Calculated properties

We ran r2SCAN+SOC on electron transport in Li3Zn2SbO6 in #12 and found that its Seebeck coefficient S at T = 300 K and doping concentration 1e+18 cm⁻³ is -384 μV/K, its Seebeck coefficient S at T = 300 K and doping concentration 1e+19 cm⁻³ is -196 μV/K and its Seebeck coefficient S at T = 300 K and doping concentration 1e+20 cm⁻³ is -60 μV/K.